Relaxed structures from a DFT study of the reaction O-Mn(EtCp)* + H2O + H2O → O-Mn(OH)* + EtCpH + H2O (co-reactant's ligand exchange; following O-H* + Mn(EtCp)2 → O-Mn(EtCp)* + EtCpH; the grafted Mn is bonded to one O and one OH of the surface) on α-cristobalite SiO2(101) with 4.9 single silanols per nm²

They can include metastable forms and reference structures, such as a clean host or a free molecule. Learned potentials proposed many of the starting structures, and made any amorphous part.

A slab (C7H24MnO64Si32, net moment 5 μB), relaxed in r2SCAN+rVV10 with the first 40 atoms held:
128
Lattice="12.8567 0 0 -2.0524 12.6918 0 0 0 25" pbc="T T F"
H 7.08 2.814 6
H 3.353 5.987 6
H -0.375 9.16 6
H 8.755 12.333 6
H 1.73 0.184 6.474
H 10.859 3.357 6.474
H 7.132 6.53 6.474
H 3.405 9.703 6.474
O 5.86 1.102 7.332
O 2.133 4.275 7.332
O 11.262 7.448 7.332
O 7.535 10.621 7.332
Si 6.589 2.542 7.355
Si 2.862 5.715 7.355
Si -0.866 8.888 7.355
Si 8.264 12.061 7.355
Si 2.254 0.294 7.843
O 9.266 0.518 7.774
Si 11.383 3.467 7.843
O 5.539 3.691 7.774
Si 7.656 6.64 7.843
O 1.812 6.864 7.774
Si 3.929 9.813 7.843
O 10.942 10.037 7.774
O 0 2.816 7.898
O 9.129 5.989 7.898
O 5.402 9.162 7.898
O 1.675 12.335 7.898
Si 5.232 0.017 8.345
O 2.383 1.84 8.29
Si 1.505 3.19 8.345
O 11.512 5.013 8.29
Si 10.634 6.363 8.345
O 7.785 8.186 8.29
Si 6.907 9.536 8.345
O 4.058 11.358 8.29
O 7.806 2.577 8.414
O 4.078 5.75 8.414
O 0.351 8.923 8.414
O 9.48 12.096 8.414
Si 9.106 1.72 8.85
O 10.407 2.676 8.864
Si 5.376 4.889 8.855
O 6.678 5.847 8.865
Si 1.652 8.068 8.86
O 2.957 9.019 8.862
Si 10.777 11.238 8.851
O -0.776 12.192 8.864
O 5.283 0.663 9.817
O 1.52 3.824 9.83
O 10.652 7.003 9.825
O 6.912 10.169 9.831
O 5.18 4.296 10.346
O 10.548 10.664 10.342
O 8.924 1.148 10.352
O 1.473 7.532 10.376
Si 4.557 0.397 11.227
O 9.16 5.361 11.233
O 1.725 11.676 11.154
O 0.037 2.186 11.252
Si 0.85 3.588 11.274
Si 9.964 6.767 11.259
O 5.461 8.518 11.273
Si 6.245 9.933 11.277
O 3.542 1.616 11.521
O -0.143 4.817 11.611
O 8.955 7.985 11.587
O 5.234 11.149 11.618
Si 9.389 1.378 11.885
Si 5.63 4.499 11.889
Si 1.913 7.764 11.923
Si 11.049 10.872 11.868
O 7.112 3.917 12.149
O -0.339 10.254 12.062
O 10.848 0.76 12.17
O 5.724 6.068 12.249
O 3.378 7.146 12.207
O -1.688 12.44 12.241
O 9.5 2.945 12.252
O 2.019 9.321 12.33
O 5.703 0.423 12.379
Si 12.402 1.129 12.386
O 2.006 3.573 12.408
Si 8.655 4.316 12.373
O 11.116 6.775 12.396
Si 4.941 7.469 12.406
O 7.408 9.967 12.404
Si 1.184 10.723 12.373
Si 3.323 2.681 12.724
Si 8.734 9.1 12.742
Si 4.996 12.306 12.721
O 8.316 0.604 12.825
O 4.587 3.69 12.83
Si -0.401 5.94 12.75
O 0.848 6.961 12.846
O 10.002 10.097 12.834
O 1.409 11.504 13.745
O 8.888 5.003 13.835
O -0.207 1.789 13.855
O 5.229 8.104 13.876
H 3.204 0.899 14.059
O 3.017 1.854 14.092
H 0.703 1.741 14.179
H 9.793 4.956 14.173
O -0.746 5.226 14.175
H 6.154 8.098 14.159
O 8.386 8.366 14.157
O 4.687 11.62 14.192
H 8.755 7.488 14.305
H -0.328 4.38 14.365
H 5.366 11.038 14.552
H -0.548 9.862 14.837
Mn 2.638 10.888 15.105
H 0.571 7.674 15.429
H 3.164 7.895 15.539
H 11.164 8.697 15.508
C -0.811 9.3 15.735
C 2.918 8.772 16.12
C 0.351 8.422 16.194
C 1.612 9.17 16.506
H -1.095 10.021 16.504
H 4.929 9.635 16.568
C 3.853 9.703 16.647
H 0.044 7.86 17.084
C 1.74 10.373 17.245
C 3.122 10.706 17.338
H 0.93 10.944 17.676
H 3.539 11.546 17.874

A slab (C7H24MnO64Si32, net moment 5 μB), relaxed in r2SCAN+rVV10 with the first 40 atoms held:
128
Lattice="12.8567 0 0 -2.0524 12.6918 0 0 0 25" pbc="T T F"
H 7.08 2.814 6
H 3.353 5.987 6
H -0.375 9.16 6
H 8.755 12.333 6
H 1.73 0.184 6.474
H 10.859 3.357 6.474
H 7.132 6.53 6.474
H 3.405 9.703 6.474
O 5.86 1.102 7.332
O 2.133 4.275 7.332
O 11.262 7.448 7.332
O 7.535 10.621 7.332
Si 6.589 2.542 7.355
Si 2.862 5.715 7.355
Si -0.866 8.888 7.355
Si 8.264 12.061 7.355
Si 2.254 0.294 7.843
O 9.266 0.518 7.774
Si 11.383 3.467 7.843
O 5.539 3.691 7.774
Si 7.656 6.64 7.843
O 1.812 6.864 7.774
Si 3.929 9.813 7.843
O 10.942 10.037 7.774
O 0 2.816 7.898
O 9.129 5.989 7.898
O 5.402 9.162 7.898
O 1.675 12.335 7.898
Si 5.232 0.017 8.345
O 2.383 1.84 8.29
Si 1.505 3.19 8.345
O 11.512 5.013 8.29
Si 10.634 6.363 8.345
O 7.785 8.186 8.29
Si 6.907 9.536 8.345
O 4.058 11.358 8.29
O 7.806 2.577 8.414
O 4.078 5.75 8.414
O 0.351 8.923 8.414
O 9.48 12.096 8.414
Si 9.106 1.72 8.85
O 10.407 2.676 8.864
Si 5.376 4.889 8.855
O 6.678 5.847 8.865
Si 1.652 8.069 8.86
O 2.957 9.018 8.862
Si 10.777 11.238 8.851
O -0.776 12.192 8.864
O 5.285 0.663 9.817
O 1.524 3.825 9.828
O 10.649 6.999 9.827
O 6.913 10.166 9.832
O 8.922 1.144 10.35
O 5.179 4.299 10.347
O 10.545 10.668 10.343
O 1.471 7.54 10.378
Si 4.562 0.388 11.227
O 0.04 2.178 11.24
O 9.157 5.358 11.239
O 1.742 11.661 11.151
Si 0.851 3.582 11.27
Si 9.965 6.762 11.264
O 5.473 8.508 11.28
Si 6.252 9.927 11.279
O 3.539 1.602 11.522
O -0.147 4.805 11.607
O 8.962 7.982 11.598
O 5.236 11.139 11.62
Si 9.389 1.372 11.882
Si 5.628 4.493 11.892
Si 1.912 7.762 11.926
Si 11.053 10.873 11.868
O 7.111 3.91 12.149
O -0.335 10.254 12.051
O 10.849 0.756 12.162
O 9.499 2.939 12.249
O 3.379 7.146 12.199
O -1.685 12.44 12.246
O 5.72 6.06 12.264
O 5.708 0.42 12.379
Si 12.402 1.128 12.38
O 2.006 3.564 12.405
Si 8.653 4.309 12.375
O 11.118 6.763 12.399
Si 4.94 7.464 12.411
O 2.014 9.314 12.354
O 7.416 9.968 12.405
Si 1.187 10.721 12.375
Si 3.321 2.67 12.723
Si -0.398 5.927 12.75
Si 8.74 9.103 12.749
Si 4.999 12.298 12.719
O 8.32 0.595 12.823
O 4.586 3.678 12.828
O 0.851 6.946 12.841
O 10.012 10.095 12.838
O 1.391 11.526 13.736
O -0.211 1.8 13.845
O 8.886 4.985 13.841
O 5.22 8.103 13.882
H 3.176 0.881 14.039
O 3.014 1.841 14.09
H 0.696 1.747 14.176
H 9.791 4.939 14.177
O -0.733 5.202 14.172
H 6.143 8.094 14.17
O 8.385 8.383 14.168
O 4.685 11.613 14.191
H -0.347 4.334 14.33
H 8.794 7.53 14.352
H 5.346 11.001 14.535
H -0.308 9.266 14.657
Mn 2.614 11.048 15.152
H -1.091 7.801 15.257
H 1.37 7.527 15.389
C -0.463 8.647 15.543
H 3.786 8.394 16.033
C 0.861 8.159 16.122
H -1.023 9.242 16.268
C 3.213 9.207 16.459
C 1.794 9.25 16.556
H 0.655 7.51 16.982
C 3.743 10.395 17.03
H 4.789 10.641 17.147
C 1.453 10.479 17.172
H 0.452 10.831 17.371
C 2.648 11.195 17.455
H 2.714 12.153 17.948

A slab (H16MnO65Si32, net moment 5 μB), relaxed in r2SCAN+rVV10 with the first 40 atoms held:
114
Lattice="12.8567 0 0 -2.0524 12.6918 0 0 0 25" pbc="T T F"
H 7.08 2.814 6
H 3.353 5.987 6
H -0.375 9.16 6
H 8.755 12.333 6
H 1.73 0.184 6.474
H 10.859 3.357 6.474
H 7.132 6.53 6.474
H 3.405 9.703 6.474
O 5.86 1.102 7.332
O 2.133 4.275 7.332
O 11.262 7.448 7.332
O 7.535 10.621 7.332
Si 6.589 2.542 7.355
Si 2.862 5.715 7.355
Si -0.866 8.888 7.355
Si 8.264 12.061 7.355
Si 2.254 0.294 7.843
O 9.266 0.518 7.774
Si 11.383 3.467 7.843
O 5.539 3.691 7.774
Si 7.656 6.64 7.843
O 1.812 6.864 7.774
Si 3.929 9.813 7.843
O 10.942 10.037 7.774
O 0 2.816 7.898
O 9.129 5.989 7.898
O 5.402 9.162 7.898
O 1.675 12.335 7.898
Si 5.232 0.017 8.345
O 2.383 1.84 8.29
Si 1.505 3.19 8.345
O 11.512 5.013 8.29
Si 10.634 6.363 8.345
O 7.785 8.186 8.29
Si 6.907 9.536 8.345
O 4.058 11.358 8.29
O 7.806 2.577 8.414
O 4.078 5.75 8.414
O 0.351 8.923 8.414
O 9.48 12.096 8.414
Si 9.104 1.719 8.849
O 10.409 2.671 8.866
Si 5.379 4.894 8.854
O 6.682 5.848 8.864
Si 1.65 8.067 8.857
O 2.955 9.018 8.861
Si 10.778 11.235 8.853
O -0.779 12.196 8.864
O 5.262 0.647 9.831
O 1.512 3.802 9.84
O 10.659 7.008 9.822
O 6.938 10.187 9.817
O 8.894 1.146 10.345
O 10.564 10.653 10.343
O 5.198 4.339 10.362
O 1.46 7.505 10.358
O 9.242 5.316 11.233
O 5.48 8.508 11.209
Si 6.261 9.926 11.25
O 1.702 11.699 11.231
Si 4.556 0.401 11.258
O 0.06 2.183 11.332
Si 0.862 3.59 11.297
Si 9.991 6.752 11.261
O 3.586 1.655 11.58
O -0.134 4.815 11.628
O 8.948 7.938 11.597
O 5.232 11.128 11.578
Si 9.371 1.337 11.878
Si 5.684 4.554 11.895
Si 1.933 7.751 11.892
Si 11.064 10.83 11.875
O 10.833 0.69 12.104
O 7.156 3.947 12.135
O 3.403 7.118 12.128
O -0.327 10.218 12.081
O 9.512 2.895 12.276
O 5.778 6.116 12.29
O 2.053 9.306 12.271
O -1.701 12.4 12.264
O 5.714 0.404 12.412
Si 12.374 1.078 12.379
O 2.03 3.595 12.419
Si 8.708 4.293 12.38
O 11.147 6.792 12.391
Si 4.945 7.498 12.367
O 7.415 9.946 12.382
Si 1.196 10.685 12.43
Si 3.38 2.762 12.743
Si 8.727 9.069 12.741
Si 5.008 12.241 12.728
O 8.315 0.558 12.825
O 4.644 3.755 12.843
Si -0.375 5.957 12.756
O 0.89 6.951 12.843
O 10.005 10.053 12.828
O 8.944 4.984 13.836
O 5.16 8.234 13.81
O 1.388 11.378 13.833
O -0.238 1.747 13.858
O 3.197 2.012 14.187
H 9.851 4.955 14.172
O -0.736 5.261 14.186
H 6.058 8.199 14.167
O 8.361 8.354 14.158
H 4.789 10.543 14.187
O 4.687 11.504 14.151
H 8.732 7.481 14.328
H 2.287 1.745 14.363
H -0.193 4.52 14.47
H 12.231 1.283 14.604
Mn 2.55 12.532 14.811
O 5.54 0.887 15.998
H 5.184 1.737 16.262
